{"compound": "Hf", "space_group": "P63/mmc", "system": "dissolved Re", "method": "PBEsol on r2SCAN geometries", "remark": "the same calculation in r2SCAN missed its lab check on differences between solutes", "Q_vac (equilibrium, from the most stable site) [eV]": 3.11}